## Cd₅SSe₃Te₂Zn [Cm, monoclinic]
DFT (PBEsol) results
longitudinal speed of sound in a polycrystal: 3.583 km/s
transverse speed of sound in a polycrystal: 1.697 km/s
elastic Debye temperature: 186.2 K

## Co2Fe3 [C2/m]
DFT (PBEsol) results
longitudinal speed of sound in a polycrystal: 6.421 km/s
transverse speed of sound in a polycrystal: 3.476 km/s
elastic Debye temperature: 519.5 K

## La3LuN2Se2F2 [Cm]
DFT (PBEsol) results
longitudinal speed of sound in a polycrystal: 3.974 km/s
transverse speed of sound in a polycrystal: 2.146 km/s
elastic Debye temperature: 259.5 K

## PtV₆Zn [Pm3̄, cubic]
MACE-MPA-0 (machine-learned potential) results
longitudinal speed of sound in a polycrystal: 5.261 km/s
transverse speed of sound in a polycrystal: 2.691 km/s
elastic Debye temperature: 375.2 K